DFT results

crystal  system  method  remark  transition level above valence band of 4H-SiC (0/-1) [eV]
N on O's site near the interface of SiO2 on the polar faces of 4H-SiC  0.9 Å into the amorphous SiO2 from interface 1, the Si face, (0001), of 4H-SiC against SiO2, at a site bonded to 2 Si  HISS  one site in one model; the same calculation in HSE06 missed its lab check  1.48